Simulation summary

Crystal & Symmetry & Functional & Result \\
\hline
trigonal Zn$_2$PuP$_2$ & P-3m1, #164 & r2SCAN & interband ε$_2$ at 3 eV 12; interband ε$_2$ at 5 eV 14 \\
rhombohedral BiSc$_2$S & R3m, #160 & r2SCAN & perceptual lightness L* 75; CIELAB red-green coordinate a* 2; CIELAB b* 6; CIELAB chroma C* 6 \\
hexagonal SnCuCe$_3$S$_7$ & P6$_3$, #173 & r2SCAN & V$_{zz}$(Cu) 7.91 ×10²¹ V/m²; copper electric field gradient (EFG) asymmetry parameter 0.00; magnitude of C$_Q$(Cu) 42.1 MHz; highest nuclear quadrupole resonance frequency of copper 21.0 MHz; V$_{zz}$(Sn) -2.74 ×10²¹ V/m²; tin electric field gradient (EFG) asymmetry parameter 0.00 \\
Al5C3N & P63/mmc & r2SCAN & CBM effective mass 0.37 mₑ \\
Ba3Fe2AlO9 & P-3m1 & r2SCAN+U & magnetisation μ$_{0M}$ 0.56 T; electron spin polarisation at ε$_F$ -45 % \\
rhombohedral V$_2$BaNa$_2$O$_7$ & R32, #155 & HSE06 & calculated smallest direct gap 5.23 eV; calculated band gap including spin-orbit coupling 5.19 eV \\
cubic RhNi$_3$Se$_4$ & P-43m, #215 & r2SCAN & mean atomic volume 18.1 Å³ per atom \\
tetragonal IrCoTi$_2$ & P4/mmm, #123 & r2SCAN & calculated energy gap 0.00 eV \\
tetragonal CoMgSc$_2$C & P4/mmm, #123 & r2SCAN & reflection dip wavelength λ$_{dip}$ 550 nm; reflectance R(λ$_{dip}$) 46 % \\
rhombohedral TiSc$_3$Ag$_3$Se$_8$ & R-3m, #166 & r2SCAN & electron occupation of the 4d subshell per silver atom 9.9; DOS-weighted average of E − E$_{VBM}$ over occupied Ag 4d states -3.37 eV; electron occupation of the 3d subshell per scandium atom 1.6; electron occupation of the 3d subshell per titanium atom 2.5; DOS-weighted average of E − E$_{VBM}$ over occupied Ti 3d states -2.88 eV; electron occupation of the 4p subshell per selenium atom 4.8 \\
MnP2O7 & P-1 & HSE06 & size of the largest magnetic moment inside any manganese atomic sphere 2.58 μ_B \\
monoclinic TaCeSr$_2$O$_6$ & P2$_1$/c, #14 & r2SCAN+U & Ce spin moment magnitude (with SOC) 0.92 μ_B; net μ$_{spin}$ (SOC) 0.99 μB per formula unit \\
tetragonal Ag$_3$Pd$_{12}$Sb & P4/mmm, #123 & r2SCAN & electron occupation of the 4d subshell per palladium atom 9.4; barycentre of the filled part of the Pd 4d band referenced to the Fermi energy -2.37 eV; electron occupation of the 4d subshell per silver atom 9.8; barycentre of the filled part of the Ag 4d band referenced to the Fermi energy -4.23 eV; electron occupation of the 5s subshell per antimony atom 1.6; barycentre of the filled part of the Sb 5s band referenced to the Fermi energy -9.93 eV \\
tetragonal PdRhSrGe$_2$ & P4/nmm, #129 & r2SCAN & Rh–Ge nearest-neighbor distance 2.48 angstrom; Pd–Ge nearest-neighbor distance 2.56 angstrom; Sr–Pd nearest-neighbor distance 3.25 angstrom \\
rhombohedral BiLa$_5$Sb$_4$ & R-3m, #166 & r2SCAN+rVV10 & reflection dip wavelength λ$_{dip}$ 660 nm; reflectance R(λ$_{dip}$) 35 % \\
monoclinic Bi$_4$CaSr & Pm, #6 & r2SCAN+rVV10 & volume-normalised absorption cross-section of a small spherical particle in water over 400–700 nm 20 μm²/μm³; volume-normalised absorption cross-section of a small spherical particle in water over 700–1350 nm 4.7 μm²/μm³ \\